## e + CHBrI → I + CHBr+ + 2e (dissociative ionization, gas phase)
CCSD(T)//ωB97X-D3(BJ) results
remark: not checked against measurements
thermodynamic threshold energy at 0 K: 11.30 eV

## gallium(III) arsenide, H_i-As_Ga, charge +1, atom: Ga with 4 As at 2.44 to 2.50 Å, 4.0 Å from the defect
HSE06 ΔSCF on r2SCAN geometries results
remark: such values missed their lab check, which had only other elements; one k-point can split like atoms by about 0.3 eV
Ga 2p XPS chemical shift relative to the defect-free host: 0.30 eV

## reaction Rh(acac)3(g) + Al(CH3CH(CH2)CH3)3(g) → RhAl(s) + 3 CH2CCH2(g) + 6 C2H4(g) + 6 CO(g) + 6 H2(g), acac: acetylacetonate
RPBE//rev-vdW-DF2 results
remark: this method missed its lab check, putting depositions too far uphill
reaction energy from total electronic energies: 13.96 eV
reaction free energy at 200 °C with each gas at 1 bar: -2.15 eV
reaction free energy at 300 °C with each gas at 1 bar: -5.00 eV
reaction free energy at 400 °C with each gas at 1 bar: -7.83 eV

## the reaction CH3CHCH2* → CH3CHCH* + H* on Ru(10-11)
harmonic transition-state theory on optB88-vdW//rev-vdW-DF2 results
remark: the same calculation in rev-vdW-DF2 missed its lab check on barriers
decadic logarithm of the forward rate coefficient in s⁻¹ at 200 °C: 10.0
decadic logarithm of the forward rate coefficient in s⁻¹ at 300 °C: 10.6
decadic logarithm of the forward rate coefficient in s⁻¹ at 400 °C: 11.0
log10 kb (s⁻¹ per site, unit coverages) at 300 °C: 7.0
log10 of the reaction probability per incident gas molecule at 300 °C: 0.0

## (111) ISF in fcc Au0.5Pd0.5 solid solution with random site occupancy, solute atoms not allowed to segregate
r2SCAN results
remark: this method missed its lab check
planar fault energy: 107 mJ/m²

## amorphous Ta2O5 with 4.7 OH/nm², reaction O-H* + HfCl4 → O-HfCl3* + HCl at a full inhibitor layer of butylphosphonic acid (bound by BuPO3H2 + OH* → PC4H10O3* + H2O; 4.7 per nm²), less one molecule per cell,, 1.27 nm² surface unit cell, gas-phase pressure of 10 Pa
transition-state theory on HSE06-D3(BJ)//r2SCAN+rVV10 results
remark: not checked against measurements; an unconfirmed saddle; one patch of a glass that a learned potential made; the reference layer relaxed to a lower form; the slab has a lower form; with estimated vibrations
log10 of the net rate per site in s⁻¹ at 150 °C, for this reaction in the absence of competing ones: -12.4
log10 of the net rate per site in s⁻¹ at 250 °C, for this reaction in the absence of competing ones: -7.5
log10 of the net rate per site in s⁻¹ at 350 °C, for this reaction in the absence of competing ones: -4.3

## gas-phase ion-pair formation e⁻ + SbCl2(OMe) → SbCl(OMe)⁺ + Cl⁻ + e⁻
PBE0-D3(BJ)//ωB97X-D3(BJ) results
remark: not checked against measurements
thermodynamic threshold energy at 0 K: 7.64 eV

## Si-site As at the coincidence heterointerface of CoSi2(111) (Si termination) with Ru(0001), Si-site substitution 1.0 Å from the interfacial plane, one impurity atom per 0.86 nm², supercell of 7:13 surface unit cells, 5.2° in-plane rotation, 2% and 2% strain applied to Ru
r2SCAN results
remark: not checked against measurements; an idealized interface, with no sites tried inside the Ru
E_seg relative to a substitutional site in bulk CoSi2 (negative if bound): -0.04 eV